Computed values

CO2 (Pbcn) by rVV10 => relative total energy (Pa-3 phase taken as zero) 12.72 meV atom⁻¹